Within r2SCAN, Sr2CuSe3O9 in P-1 (remark: without LO-TO splitting) is found to have a highest zone-center phonon frequency of 829 cm-1.
Within r2SCAN, NbULiO6 in P21/c (remark: without LO-TO splitting) is found to have a highest zone-center phonon frequency of 920 cm-1.